Calculated properties

1. orthorhombic HgMgS₃Zn (space group Imm2, #44), (100) surface, 7.9 Å film: PBEsol ionization energy 5.84 eV
2. Bi8Te3 (space group C2/m), In substituting for Bi (site 4 of 4), 1 in 24: HSE03 calculated gap between filled and empty levels 0.000 eV
3. tetragonal GeSi₂Sn₃ (space group I4̄m2, #119), neutral tin vacancy (VSn) (next to 2 Ge and 2 Si), 30-atom cell, from the pure elements: HSE06 (remark: doubtful: it includes the strain energy of another functional's geometry) formation energy 3.85 eV
4. tetragonal AlHf₄P (space group I422, #97): HSE06 density of states within about 0.2 eV of the Fermi level 0.281 states/eV per atom
5. tetragonal Cu₂Nb (space group I4/mmm, #139), (110) surface, 9.6 Å film: BEEF-vdW work function 4.38 eV
6. hexagonal IORb₃ (space group P6₃/mmc, #194), neutral oxygen vacancy (VO), 30-atom cell: LAK (remark: doubtful) net spin moment of the cell 0.266 μB, largest spin moment on one atom 0.010 μB
7. orthorhombic BiFeO₄ (space group Cmmm, #65), neutral bismuth-on-iron antisite defect (BiFe), 24-atom cell: PBEsol+DMFT largest lasting moment of a d shell in the paramagnet 4.644 μB, largest instantaneous moment of a d shell 4.681 μB
8. hexagonal OZr₃ (space group P6₃22, #182), (112̄0) surface, 14.0 Å film: HSE06 calculated band gap 0.00 eV
9. Ni7Cu2 (space group P-62m), (10-10) surface, 17.6 Å film: PBEsol mean distance to the nearest neighbour 2.371 Å, distance between the film's outermost nuclei 15.81 Å, shortest distance between two atoms 2.334 Å
10. Sr2Ni2SnSi3 (space group Cm): HSE06 volume 19.6 Å³ per atom
11. cubic Br₆PoRb₂ (space group Fm3̄m, #225), (111) surface, 6.2 Å film: r2SCAN ionization energy 6.70 eV
12. monoclinic Ag₂SbSn (space group P2₁/m, #11), neutral silver-on-tin antisite defect (AgSn), 32-atom cell: LDA density of states within about 0.4 eV of the Fermi level 0.371 states/eV per atom
13. tetragonal Au₂InZn₂ (space group P4/mbm, #127), neutral indium-on-zinc antisite defect (InZn), 30-atom cell, from the pure elements: PET-OMAD-S (machine-learned potential) formation energy 0.37 eV
14. Ba2Pt3Zn6 (space group P-62m), (10-10) surface, 20.3 Å film: r2SCAN density of states within about 0.2 eV of the Fermi level 0.413 states/eV per atom
15. monoclinic CuIn₂Sn₂ (space group C2/c, #15), neutral tin self-interstitial (Snᵢ), 30-atom cell, from the pure elements: r2SCAN (remark: doubtful: it includes the strain energy of another functional's geometry) formation energy 1.42 eV
16. orthorhombic Al₄Ca₂CuPt₃ (space group C222, #21), gallium atom occupying an aluminum lattice site (GaAl) (site 1 of 3), 1 in 12: HSE06 density of states within about 0.4 eV of the Fermi level 0.371 states/eV per atom
17. tetragonal Br₄Cs₂InK (space group I4/mmm, #139): PBEsol electron effective mass 0.53 electron masses
18. HfNb₂Si₂, thin (100)-oriented layer, about 10 Å thick (on the ordered crystal's own axes): r2SCAN density of states within about 0.2 eV of the Fermi level 0.689 states/eV per atom
19. orthorhombic IrNb (space group Pmma, #51), copper atom occupying a niobium lattice site (CuNb) (site 2 of 2), 1 in 12: HSE06 substitution energy 1.20 eV
20. AlIn3O6 (space group Cm): r2SCAN volume 12.2 Å³ per atom
21. tetragonal GaInTe₂ (space group I4/mcm, #140), (101) surface, 5.2 Å film: HISS electron affinity 4.14 eV
22. trigonal Ag₅Cu₄ (space group P3̄m1, #164), neutral nitrogen at an interstitial site (Nᵢ), 36-atom cell, Cu-rich: LDA (remark: doubtful: it includes the strain energy of another functional's geometry) formation energy 0.23 eV
23. monoclinic BrCl₂LiMg (space group P2₁/m, #11): PBEsol calculated smallest direct gap 4.903 eV
24. monoclinic barium bismuth oxide (space group C2/m, #12): LDA density of states within about 0.4 eV of the Fermi level 0.111 states/eV per atom
25. InTe (space group Fm-3m), Al substituting for In, 1 in 16: PBEsol substitution energy 0.16 eV
26. CoIr₂Ru, thin (100)-oriented layer, about 8 Å thick ({110} on the underlying tetragonal axes): PBEsol+DMFT largest lasting moment of a d shell in the paramagnet 0.873 μB, largest instantaneous moment of a d shell 1.685 μB, mass enhancement of the quasiparticles 1.470
27. orthorhombic As₂BaIr (space group Cmcm, #63), (100) surface, 11.5 Å film: PBEsol surface energy 0.91 J/m²
28. trigonal AgCl₆Rb₂Rh (space group P3̄m1, #164), (101̄0) surface, 12.0 Å film: LDA calculated band gap 1.30 eV
29. hexagonal CdS₂Sn (space group P6₃mc, #186), (112̄0) surface, 9.9 Å film: HISS calculated band gap 2.38 eV
30. monoclinic Ag₄SSeSi₂Te₄ (space group Cm, #8): PET-MAD-S 1.6 (machine-learned potential) transverse speed of sound in a polycrystal 1.440 km/s, elastic Debye temperature 160.2 K
31. trigonal AlN₂W (space group P3m1, #156), neutral nitrogen self-interstitial (Nᵢ), 32-atom cell, from the pure elements: PET-OMat-S (machine-learned potential) formation energy 0.62 eV
32. Zr3CoAl3Sn2 (space group P-62m), (10-10) surface, 6.0 Å film: r2SCAN (remark: doubtful) density of states within about 0.2 eV of the Fermi level 0.337 states/eV per atom